- RbIn4 (I4/mmm): HSEsol V/N 29.7 Å³ per atom
- Cs2TiBr5I (I4mm), +1% biaxial strain in the (110) plane: DFT-PBEsol V/N 35.1 Å³ per atom
- MoAg (P21/m): EAM (force field) (remark: doubtful) V/N 17.5 Å³ per atom
- ZrPdGa (P-6m2): WC V/N 16.9 Å³ per atom
- NbMo3 (P42/mmc): DFT-r2SCAN density of states within about 0.2 eV of the Fermi energy 0.681 states/eV per atom
- Ag4CuGaAs (P4/mmm), on the lattice of Pd4CuGaAs: DFT-PBEsol density of states within about 0.2 eV of the Fermi energy 0.292 states/eV per atom
- LaScS2 (R-3m): HISS calculated band gap E_g 0.00 eV
- InBN2 (I-42d): DFT (LDA) calculated minimum direct energy gap 2.101 eV